Task: estimate the PBEsol result for Sr3Pd2Ge4 in C2/m.
Answer: K_0 61 GPa

Q: What does HSE06 give for Ga2Te5 in I4/m?
A: The K_0 is 16 GPa.

Task: estimate the PBEsol result for Sc₈AsP₃Sb₄ in I4/mmm.
Answer: K_0 84 GPa

Q: What does EAM (force field) give for CoNi2Al2 in I4/mmm (remark: doubtful: it relaxed to a cell whose proportions differ from the given one's by over 8%)?
A: The K_0 is 229 GPa.

Task: estimate the EAM (force field) result for Ta₂Mo₅ in I4/mmm.
Answer: K_0 242 GPa

Task: estimate the PET-OMat-S (machine-learned potential) result for Y₃LuAs₂SbBi in Pm.
Answer: K_0 64 GPa

Q: What does PET-MAD-S 1.6 (machine-learned potential) give for VTaC₂ in C2/m?
A: The K_0 is 232 GPa.

Q: What does MACE-MPA-0 (machine-learned potential) give for Fe₅CoPtNi₅ in Cm?
A: The K_0 is 189 GPa.

Task: estimate the PBEsol result for ordered Hf₀.₈Ti₀.₂C in I4/m.
Answer: K_0 249 GPa

Q: What does PBEsol give for Hf₂WAl₂Ga in C2/m?
A: The K_0 is 154 GPa.

Q: What does PBEsol give for Sr₂Ag₂Ga in C2/c?
A: The K_0 is 42 GPa.

Task: estimate the PBEsol result for Ti₂Fe in I4/mmm.
Answer: K_0 165 GPa